| Formula | Space group | System | Theory | Remark | Result |
|---|---|---|---|---|---|
| baddeleyite-type HfO₂ | - | point defect Rh_Hf, net spin 0 μB at charge -3 and 1 μB at charge -4, in a metastable form at charge -3 | DFT-r2SCAN | a lower electronic state was found; one charge is never the lowest (negative U); the host also self-traps holes; such values missed their lab check | full width at half maximum of the emission band at 0 K for hole capture at charge -4 0.48 eV |
| beta-Si3N4 | P63/m | Mg on Si's site next to a vacancy of N, on the N site with 3 Si neighbours at a mean 1.73 Å, net spin 0 μB at charge -1 and 1 μB at charge -2 | DD-r2SCAN | such values missed their lab check | photoluminescence linewidth at 0 K for recombination of a conduction-band electron with the defect in charge state -1 0.57 eV; full width at half maximum of the emission band at 0 K for hole capture at charge -2 0.55 eV |
| GaN | - | point defect Li_Ga, net spin 1 μB at charge -1 and 0 μB at charge -2 | DD-r2SCAN | such values missed their lab check | photoluminescence linewidth at 0 K for recombination of a conduction-band electron with the defect in charge state -1 0.48 eV |
| Si | - | point defect Nᵢ, net spin 1 μB at charge 0 and 0 μB at charge -1, in a metastable form at charge 0 | DFT-r2SCAN | such values missed their lab check | photoluminescence linewidth at 0 K for recombination of a conduction-band electron with the defect in charge state 0 0.09 eV |
| 4H-SiC | - | point defect Hg_Si, on the hexagonal site of Si, net spin 3 μB at charge +1 and 2 μB at charge 0 | DD-r2SCAN | such values missed their lab check | photoluminescence linewidth at 0 K for recombination of a conduction-band electron with the defect in charge state +1 0.32 eV; full width at half maximum of the emission band at 0 K for hole capture at charge 0 0.30 eV |